DFT results

Compound; Symmetry; Theory; Result
RhPd4Zn5; P4/mmm; HISS; computed VBM–CBM gap 0.0 eV
monoclinic AlInBr6; C2; rev-vdW-DF2; V/N 29 Å³ per atom